Within PBEsol, Hg2SSe (space group I-42d) is found to have a Voigt–Reuss–Hill shear modulus of 15.02 GPa, a modulus of elasticity (Hill average) of 41.35 GPa, an elastic stiffness constant C11 of 66.34 GPa, an elastic stiffness constant C12 of 50.37 GPa, an elastic stiffness constant C13 of 50.48 GPa and an elastic stiffness constant C33 of 66.10 GPa.

Within PET-OMat-S+D3(BJ) (machine-learned potential), monoclinic BaScAgSe3 (space group #11) is found to have a Voigt–Reuss–Hill shear modulus of 23.49 GPa, a modulus of elasticity (Hill average) of 60.69 GPa, a highest zone-center phonon frequency of the computed cell of 248.2 cm-1, a Poisson's ratio (Voigt–Reuss–Hill average) of 0.292, a vL (polycrystal) of 3.710 km s⁻¹ and an isotropic aggregate VS of 2.011 km s⁻¹.

monoclinic Ba2Pt2In (space group #15) was studied in MACE-MPA-0 (machine-learned potential), where its Voigt–Reuss–Hill shear modulus equals 19.53 GPa, its modulus of elasticity (Hill average) equals 51.69 GPa, its Poisson's ratio (Voigt–Reuss–Hill average) equals 0.323, its vL (polycrystal) equals 2.879 km s⁻¹, its isotropic aggregate VS equals 1.472 km s⁻¹ and its θD from the mean sound velocity equals 160.3 K.

Within MACE-MPA-0+D3(BJ) (machine-learned potential), W2Mo3S6Se4 (space group Cm) is found to have a Voigt–Reuss–Hill shear modulus of 45.44 GPa, a modulus of elasticity (Hill average) of 112.4 GPa and a Poisson's ratio (Voigt–Reuss–Hill average) of 0.237.